DFT results

rev-vdW-DF2 gives *CHNH2 → *CNH2 + *H over Ru(10-11) (remark: not checked against measurements) a ΔE of reaction with adsorbates at infinite separation of -0.65 eV. rev-vdW-DF2//r²SCAN+rVV10 gives the reaction Mo(CO)6 → Mo(CO)5* + CO* at a full inhibitor layer of butanethiol (bound by BuSH → C4H9S* + ½ H2; 5.9 per nm²) on bare Mo(110) (1.54 nm² cell) (remark: not checked against measurements; other bonds change too; the inhibitors move aside, over an unknown barrier) a reaction energy from the separated reactants to the adsorbed products of -0.32 eV.